DFT results

When Cu₃Pd₅Sn₃ (space group #8) is calculated with PET-OMat-S (machine-learned potential) (remark: doubtful: the cell and its end members may not have kept one structure), the ΔE_mix vs. C2/m Pd₈Sn₃ and C2/m Cu₈Sn₃ is -49.45 meV/atom.